Task: estimate the ωB97M-V//ωB97X-D3(BJ) result for the gas-phase dissociation YCl3(py)⁺ → YCl2(py)⁺ (rearranged) + Cl (py: pyridine) (remark: not checked against measurements).
Answer: dissociation energy at 0 K 1.25 eV